According to r2SCAN+rVV10, the etch step (*Si)(*SiH)2SiH + NH3(g) → (*SiH)2SiH(NH2) + *SiH (NH3 breaking the Si-Si back bond) on (110) surface of silicon with every outermost atom terminated by a single hydrogen atom (1.25 nm² supercell) (remark: not checked against measurements) has an adsorption energy before reaction (negative if bound) of -0.14 eV, a reaction energy (from the separated reactants to the product) of 0.21 eV and a reaction energy (from the separated reactants to the product, at the best site found) of 0.16 eV.